[r²SCAN] Tl3Ac2BiS6 (space group C2/m): r2SCAN gap without SOC = 1.67 eV
[r²SCAN] tetragonal NaLiGa₂Cl₈ (space group #119): r2SCAN gap without SOC = 4.84 eV
[r²SCAN] RbH3P2O6 (space group P-1): r2SCAN gap without SOC = 6.42 eV
[r²SCAN] tetragonal Cs₄InSbCl₁₂ (space group #123): r2SCAN gap without SOC = 1.29 eV